First-principles data

r²SCAN predicts that Ca₃Pd₂Pt [Cmmm, #65] has an elastic constant (C11) of 104 GPa, an elastic constant (C12) of 41.4 GPa, an elastic constant (C13) of 56.4 GPa, an elastic constant (C22) of 103 GPa, an elastic constant (C23) of 56.2 GPa and an elastic constant (C33) of 86.2 GPa. r²SCAN gives RhPdZn₂ [P4/mmm, #123] an elastic constant (C11) of 293 GPa, an elastic constant (C12) of 99.7 GPa, an elastic constant (C13) of 148 GPa, an elastic constant (C33) of 241 GPa, an elastic constant (C44) of 99.8 GPa and an elastic constant (C66) of 56.7 GPa.